1. interfacial W at coincident Ru(0001)/TiN(001), one solute per 1.01 nm² of interface, lattice-matched at 16:11 surface cells with a 4.3° twist, mismatch strain of 3.1% and -0.2% taken up by TiN: r²SCAN (remark: not checked against measurements; an idealized interface, with no sites tried inside the TiN) free-surface segregation energy from a substitutional site in bulk Ru (negative if bound) (solute on the TiN fracture surface) 5.26 eV
2. hcp Ru Σ13 (31-40)[0001] symmetric tilt grain boundary containing Si, solute concentration at the boundary of 1 atom/0.83 nm²: r²SCAN (remark: not checked against measurements; the host has moments that may be an artifact) free-surface segregation energy from a substitutional site in bulk Ru (negative if bound) (solute at its most stable site on either fracture surface) -1.89 eV